Computed values

| compound | symmetry | functional | calculated min. direct gap [eV] |
|---|---|---|---|
| Ag2YScO4 | Pnnm, orthorhombic | PBE | 2.34 |